When a regular Si atom (as a self-trapping site) near the interface of SiO2 on Si3N4 (2.4 Å into the amorphous Si3N4 from interface 1, at a site bonded to 4 N) is calculated with HSE (remark: one site in one model; the glass itself may hold the carrier; this method missed its lab check; includes rebonding), the vertical level above valence band of amorphous Si3N4 (charge -2 to -1) is 2.77 eV, the relaxation energy after the vertical transition (charge -2 to -1) is 1.42 eV and the mass-weighted displacement ΔQ between the charge states (-1/-2) is 3.5 amu^½ Å.